Simulation summary

When an N atom (in a molecule with no bond to the surface; bonded to 3 H; accepting an H bond from O, donating an H bond to O) of intact adsorbed NH3 on a-SiO2 with OH coverage of 4.1 nm⁻² (coverage 0.69 per nm²) is calculated with HSE06 ΔSCF on r²SCAN+rVV10 geometries (remark: not checked against measurements; one small patch, and a learned potential made the glass; the surface is metastable, as it has a lower form), the N 1s BE shift from N with 3 bonded H neighbors in NH3 vapor is 0.15 eV.
We ran HSE06 ΔSCF on r²SCAN geometries on the Al–O complex (Al_Si–O_i) in beta-silicon nitride [#176] (charge -1, atom: N with 1 O at 1.51 Å, 2 Si at 1.74 Å and 1 Al at 1.95 Å, 1.5 Å from the defect) (remark: such values missed their lab check) and found that its N 1s BE shift referenced to the same crystallographic site in the pristine host is 1.13 eV and its N 1s core-level shift with respect to the site-averaged pristine bulk value is 1.23 eV.